When W on Rh's site next to a vacancy of Rh in Rh (Fm-3m) (in the lowest form on its migration path) is calculated with RPBE (remark: a rival form or path lies close; the same calculation in PBEsol missed its lab check), the relaxation volume is -3.1 Å³.
We ran transition-state theory on r²SCAN+rVV10 on the etch step (*Ge)(*Si)GeCl2 + HCl(g) → (*Si)GeCl3 + *GeH (HCl breaking the Ge-Ge back bond; once the site has reacted with 1 Cl2) on Cl-terminated Si₀.₅Ge₀.₅(100)-(2×1) with one Cl per dimer atom (at the Ge that starts bonded to Cl at 2.18, Cl at 2.27, Si at 2.44 and Ge at 2.52 Å, whose 2.52 Å bond breaks, 1.22 nm² cell) (remark: this method missed its lab check on barriers; includes the strain of a crowded layer; one random arrangement of the alloy) and found that its log10 of the rate of crossing the barrier in s⁻¹ (from the gas at 1 Torr, per free site, 25 °C) is -19.1, its log10 of the rate of crossing the barrier in s⁻¹ (from the gas at 1 Torr, per free site, 250 °C) is -9.4, its log10 of the rate of crossing the barrier in s⁻¹ (from the gas at 1 Torr, per free site, 600 °C) is -4.1, its log10 of the rate constant of crossing the barrier in s⁻¹ (from the adsorbed state, 25 °C) is -12.8 and its log10 of the rate constant of crossing the barrier in s⁻¹ (from the adsorbed state, 250 °C) is -2.2.
When Hf-site W in m-hafnium dioxide (charge -1, spin 3/2, about C1 symmetry, nucleus: O with 3 Hf at 2.07 to 2.13 Å and 1 W at 2.72 Å, 2.72 Å from the atom with the most spin) is calculated with r²SCAN on HSE06 geometries (remark: in a test radical the isotropic part was over 25% off the all-electron value), the isotropic ¹⁷O hyperfine coupling a is -15.2 MHz and the axial ¹⁷O hyperfine coupling b (A∥ = a + 2b) is -1.89 MHz.
We ran ωB97M-V//ωB97X-D3(BJ) on the gas-phase dissociation GeMe3(OiPr)⁺ → GeMe2(OiPr)⁺ + CH3 (remark: not checked against measurements) and found that its dissociation energy at 0 K is 0.90 eV.
We ran optB88-vdW//r²SCAN+rVV10 on the reaction Mo(PhEt)(PhEt·H)* + H2 → MoH(PhEt)* + PhEt·H2 on amorphous SiO2 with 4.1 OH per nm², carrying the product of O-H* + Mo(PhEt)2 → O-Mo(PhEt)(PhEt·H)* (1.45 nm² cell) (remark: not checked against measurements; a lower path may exist; one patch of a glass that a learned potential made; the precursor's own reaction is doubtful; the slab has a lower form) and found that its activation barrier (from the adsorbed state) is 0.85 eV and its transition-state energy (relative to the separated reactants) is 0.74 eV.
When gaseous SeEt2 (name: diethylselenium) is calculated with binary-encounter-Bethe (BEB) theory on Hartree-Fock orbitals with an ωB97M-V threshold (remark: not checked against measurements), the total electron-impact ionization cross section at 70 eV is 15.5 Å², the total electron-impact ionization cross section at 100 eV is 14.8 Å², the total electron-impact ionization cross section at 200 eV is 11.4 Å², the total electron-impact ionization cross section at 500 eV is 6.54 Å² and the total electron-impact ionization cross section at 1000 eV is 3.92 Å².
We ran ωB97M-V//ωB97X-D3(BJ) on the splitting of a free PH₂(NH₂) molecule into neutral PH(NH₂) and H fragments (remark: not checked against measurements; a structure keeps a stray imaginary mode) and found that its bond dissociation energy at 0 K is 3.18 eV.
We ran PBE0-D3(BJ) on the gas-phase reaction Ti(OMe)4(NH2Me) → Ti(OMe)4 + MeNH2 (remark: not checked against measurements) and found that its bond dissociation enthalpy at 298 K is 52.1 kJ/mol and its reaction entropy at 298 K and 1 bar is 172 J/(mol K).
We ran DFT-r2SCAN on an In atom (bonded to 4 O and 1 H; to 4 O without the defect; 1.81 Å from the defect) at an O vacancy holding one H (charge -1; as H on metal; the missing O was bonded to 3 In and 1 Ga; nearest metals In at 1.6 Å, In at 1.8 Å, In at 2.2 Å, Zn at 3.5 Å and Ga at 3.6 Å) in amorphous-phase InGaZnO₄ (remark: such values missed their lab check, which had only other elements; a learned potential made the glass; metals trap two of the electrons, and in HSE06 such forms are almost never as stable as charge +1) and found that its quadrupole coupling C_Q of ¹¹⁵In is -189 MHz and its field-gradient asymmetry η is 0.25.
When a Na interstitial in monoclinic zirconium oxide (P2₁/c) (in the lowest form on its migration path) is calculated with DFT-r2SCAN (remark: a rival form or path lies close; not checked against measurements), the lowest principal value of the elastic dipole (positive if it expands the crystal) (charge +1, Fermi level at the valence band top) is 2.4 eV, the middle principal value of the elastic dipole (positive if it expands the crystal) (charge +1, Fermi level at the valence band top) is 10.5 eV and the highest principal value of the elastic dipole (positive if it expands the crystal) (charge +1, Fermi level at the valence band top) is 13.4 eV.
We ran PBEsol ΔSCF on r²SCAN geometries on a F interstitial next to an O interstitial in c-silicon (charge -1, atom: O with 2 Si at 1.65 Å, part of the defect) (remark: such values missed their lab check; one k-point can split like atoms by about 0.3 eV) and found that its core-level O 1s binding-energy shift (relative to interstitial O at charge 0) is -0.50 eV.
We ran DFT (LDA) on monoclinic HfO₂ (P21/c) missing 3.12% of its O atoms, with the resulting vacancies uncompensated (clamped to the polar phase's (111) plane at +2% biaxial strain, in its own lowest orientation, Hf32O62 cell) (remark: not checked against measurements) and found that its shortest edge of the pseudocubic cell is 4.872 Å, its middle edge of the pseudocubic cell is 5.037 Å and its longest edge of the pseudocubic cell is 5.259 Å.
When a Zn atom (bonded to 5 O; 3.58 Å from the defect) at an O vacancy (charge 0; the missing O was bonded to 3 In and 2 Zn; nearest metals In at 1.5 Å, Zn at 2.2 Å, Zn at 2.3 Å, In at 2.6 Å and In at 2.6 Å) in amorphous In-Zn oxide (In:Zn = 1:5) is calculated with HSE06 on r²SCAN geometries (remark: such values missed their lab check; a learned potential made the glass), the quadrupole coupling C_Q of ⁶⁷Zn is 15.5 MHz.
When a free-standing (100) nanofilm (thickness 1.2 nm) of Al (aluminum) (Fm3̄m) (6 atomic layers, 300 K, current along [011]) is calculated with DFT-r2SCAN (remark: not checked against measurements), the ballistic conductance per width (Fermi level shifted by -0.2 eV) is 19.7 G₀/nm, the ballistic conductance per width (Fermi level shifted by -0.1 eV) is 20.4 G₀/nm, the ballistic conductance per width (Fermi level shifted by +0.1 eV) is 20.9 G₀/nm and the ballistic conductance per width (Fermi level shifted by +0.2 eV) is 21.5 G₀/nm.
When the loss of one I atom from adsorbed AlHI to the Al/Co-terminated CoAl(110) surface, leaving AlH* and I* is calculated with RPBE//rev-vdW-DF2, the activation barrier from the adsorbed reactant is 0.81 eV.
When MoCl5 adsorbed on a full inhibitor layer of butyl(dimethylamino)dimethylsilane (bound by SiMe2(nBu)(NMe2) + H* → SiC6H15* + C2H7N; 2.7 per nm²), less one molecule per cell, on non-crystalline Al₂O₃ with 7.2 surface OH groups per square nanometer (1.11 nm² cell) is calculated with optB88-vdW//r²SCAN+rVV10 (remark: not checked against measurements; one patch of a glass that a learned potential made; the reference layer relaxed to a lower form; the slab has a lower form), the molecular adsorption energy (negative if bound) is -1.28 eV.